Simulation summary

the gas-phase reaction Hf(OMe)4(AsH3) → Hf(OMe)4 + AsH3; ωB97M-V//PBE0-D3(BJ) (remark: not checked against measurements); reaction enthalpy for bond cleavage at 298 K: 11.2 kJ/mol; Gibbs free energy change of the reaction at 298 K and 1 bar: -21 kJ/mol; Gibbs free energy change of the reaction at 500 K and 1 bar: -45 kJ/mol; Gibbs free energy change of the reaction at 700 K and 1 bar: -69 kJ/mol